We ran PBEsol against the same mixture relaxed again on Sc2CuSi in Amm2 (compare: mixture) and found that its E(compound) − E(competing-phase mixture) in PBEsol is 50 meV/atom.
When MnP-type PdSn (compare: mixture) is calculated with PBEsol against the same mixture relaxed again, the E(compound) − E(competing-phase mixture) in PBEsol is -40 meV/atom.
When Sr3Y8CuF32 in Cm (compare: mixture) is calculated with PBEsol against the same mixture relaxed again, the E(compound) − E(competing-phase mixture) in PBEsol is 45 meV/atom.
We ran PBEsol against the same mixture relaxed again on ScCoRuSi in F-43m (compare: mixture) and found that its E(compound) − E(competing-phase mixture) in PBEsol is 20 meV/atom.
We ran PBEsol against the same mixture relaxed again on BaCu4Ag in Cmmm (compare: mixture) and found that its E(compound) − E(competing-phase mixture) in PBEsol is 81 meV/atom.
When SrLa7Zr6N14 in R-3 (compare: mixture) is calculated with PBEsol against the same mixture relaxed again, the E(compound) − E(competing-phase mixture) in PBEsol is 30 meV/atom.
When Zr2AlN in P63/mmc (compare: mixture) is calculated with PBEsol against the same mixture relaxed again, the E(compound) − E(competing-phase mixture) in PBEsol is 23 meV/atom.
When Na2Si(PO4)2 in P-3 (compare: mixture) is calculated with PBEsol against the same mixture, the E(compound) − E(competing-phase mixture) in PBEsol is 14 meV/atom.
We ran PBEsol against the same mixture relaxed again on Sc5Ta2N5 in I4/mmm (compare: mixture) and found that its E(compound) − E(competing-phase mixture) in PBEsol is 71 meV/atom.
When FeCoSb in F-43m (compare: mixture) is calculated with PBEsol against the same mixture relaxed again, the E(compound) − E(competing-phase mixture) in PBEsol is 107 meV/atom.